Simulation summary

formula; system; functional; length of the new Ga-O bond in the product [Å]; length of the new C-Hf bond in the product [Å]
clean monoclinic HfO2(-111); reaction GaEt3 → GaEt2* + Et* (dissociative adsorption), in-plane supercell area 1.31 nm²; r²SCAN+rVV10; 1.90; 2.32